r2SCAN meta-GGA gives PbCdS₂ (P3m1, no. 156) (P = 1 GPa) a volume per atom of 29.3 Å^3/atom.
HISS gives MgCdGe (F-43m) (+1.5% uniaxial strain along [111]) (remark: doubtful: the gap is so narrow that the bands may be crossed or inverted) a theoretical bandgap energy of 0.14 eV.
r2SCAN-L gives AlIrNiGa (F4̄3m, no. 216) a volume per atom of 13.1 Å^3/atom.
HSE06 hybrid DFT predicts that Sn5GeSe6 (C2/m) has a theoretical bandgap energy of 0.00 eV.
r2SCAN meta-GGA gives MgCuSTe (P4/mmm, no. 123) (P = 3 GPa) a N(E) within ~0.2 eV of E_F of 0.386 states/eV per atom and a mean magnitude of the group velocity on the Fermi surface of 5.405 10⁵ m/s.
GGA-PBEsol gives CsSrSb (P6₃/mmc, no. 194) a volume per atom of 37.6 Å^3/atom.
r2SCAN meta-GGA predicts that TlSr₂BiO₅ (Immm, no. 71) has a theoretical bandgap energy of 1.88 eV.
GGA-PBEsol predicts that TaNbO₄ (Pmn2₁, no. 31) (P = 20 GPa) has a N(E) within ~0.4 eV of E_F of 0.363 states/eV per atom.
GGA-PBEsol predicts that PtNi₄ (I4/m, no. 87) ((001) biaxial strain, ε = +2.4%) has a N(E) within ~0.2 eV of E_F of 1.550 states/eV per atom, a spin polarization ratio near the Fermi energy of -73.60 %, a maximum atom-resolved spin moment of 0.639 μB, a magnetocrystalline anisotropy energy (positive for an easy axis) of -0.320 meV per atom, a MCA energy density (+ easy axis, − easy plane) of -4.437 MJ/m³ and a m_L (most magnetic element) of 0.029 μB.
r2SCAN meta-GGA gives TaNb₂Mo₃ (P2/m, no. 10) ((001) biaxial strain, ε = -1%) a largest Mo–ligand distance in the first coordination shell of 2.858 angstrom and a strain component in the direction normal to (001) of 1.496 %.
rev-vdW-DF2 gives Hf₂Sn₃Se₁₀ (C2/m, no. 12) ((001) biaxial strain, ε = +0.75%) a volume per atom of 26.2 Å^3/atom.
r2SCAN meta-GGA gives Ba₂Fe₂OSe₂H₂ (I4/mmm, no. 139) an E_form of -1.12 eV atom⁻¹.
GGA-PBEsol gives CaCdOS (P6₃mc, no. 186) (keeping the CaZnOS lattice) a theoretical bandgap energy of 2.02 eV.
PET-OMat-S (machine-learned potential) predicts that SbPSe (P4/nmm, no. 129) (remark: without LO-TO splitting) has a highest phonon wavenumber at q = 0 (without LO–TO splitting) of 166 cm^-1.
r2SCAN meta-GGA predicts that CsKTeF6 (P312) has a median optical transition energy of 9.260 eV.
r2SCAN meta-GGA gives La2Fe2SiGe3 (P1) an E_form of -0.48 eV atom⁻¹.
HSE06 hybrid DFT gives W2Ru (P-3m1) (on the lattice of V2Ru) a theoretical bandgap energy of 0.00 eV.
MS2 predicts that ZrV₂SiC₄ (P3m1, no. 156) (keeping the ZrMo₂SiC₄ lattice) has a N(E) within ~0.2 eV of E_F of 0.328 states/eV per atom, a spin polarization ratio near the Fermi energy of 68.04 % and a maximum atom-resolved spin moment of 1.109 μB.
GGA-PBEsol predicts that caesium tetrafluoroargentate(III) (P4/mmm, no. 123) has an E_form of -1.73 eV atom⁻¹.
PET-OMat-S (machine-learned potential) predicts that SiPb (I-4m2) has a volume per atom of 24.5 Å^3/atom.
PET-OMat-S (machine-learned potential) gives Nb2MnIr2NiAl2 (P-4m2) a Voigt–Reuss–Hill shear modulus of 50.55 GPa, an E_VRH of 140.1 GPa, a single-crystal elastic constant C11 of 290.3 GPa, a single-crystal elastic constant C12 of 134.6 GPa, a single-crystal elastic constant C13 of 189.1 GPa and a single-crystal elastic constant C33 of 240.2 GPa.
r2SCAN+rVV10 predicts that tin ditelluride (Pa3̄, no. 205) (initial structure: pyrite) (remark: doubtful) has a N(E) within ~0.4 eV of E_F of 0.543 states/eV per atom.
PET-OMat-S (machine-learned potential) gives TaTiVMo₅ (I4mm, no. 107) a lowest optical-branch frequency at the BZ center (negative for an imaginary mode) of 126.1 cm^-1.
QSGW gives K₂NaGeOF₅ (I4mm, no. 107) ((110) biaxial strain, ε = +2.25%) a theoretical bandgap energy of 8.61 eV.
G0W0+BSE gives octahydridosilsesquioxane (Si₂O₃H₂) a median optical transition energy of 11.56 eV.
MVS gives HfZrTaO₆ (Cmmm, no. 65) a N(E) within ~0.4 eV of E_F of 0.509 states/eV per atom.
GGA-PBEsol gives Y2NiPtGa4Al8 (I4/mmm) a volume per atom of 17.5 Å^3/atom.
r2SCAN meta-GGA predicts that Ba2HgSbBi (Cmc21) (-0.75% biaxial strain in the (001) plane) has a volume per atom of 39.0 Å^3/atom.
r2SCAN meta-GGA predicts that wurtzite-derived zinc silicon nitride ([100]–[010] shear strain: +5.4%) has a threshold energy for strong absorption (10 per micrometer) of 5.299 eV, a reflectance at 589 nm of 14.28 %, an index of refraction at 589 nm of 2.215, an absorption index k at 589 nm of 0.000, an index of refraction at 193 nm of 2.866 and an absorption index k at 193 nm of 0.875. In the lab, ZnSiN2 (Pna21) shows a refractive index of 2.179 (film, at 676.4 nm, in the basal plane, TE min guided mode, assumed to be n_x).
OFR2 predicts that Hf₃ZrC₂ (Pm, no. 6) (remark: doubtful: it includes the strain energy of another functional's geometry) has a relative energy E_rel (reference: R3̄m ordering) of 0.057 meV per atom.
DFT-LDA predicts that GeSn₃S₆Te₂ (P3m1, no. 156) (remark: doubtful: it includes the strain energy of another functional's geometry) has an E_form of -0.40 eV atom⁻¹.
HSE06 hybrid DFT gives Mg2Zn6SeSTe6 (Cm) (on the lattice of Cd2Zn6SeSTe6) a theoretical minimum direct band gap of 2.132 eV.